Simulation summary

Task: estimate the r²SCAN result for Cd₄SSe₃ (Pmm2, orthorhombic).
Answer: lattice parameter a 4.290 Å, length of lattice vector b 8.588 Å and lattice constant c 6.065 Å

Q: What does vdW-DF2 give for Mg6TlIn3Ga6 (C2)?
A: The D(E) averaged from about 0.4 eV below to about 0.4 eV above EF is 0.400 states/eV per atom.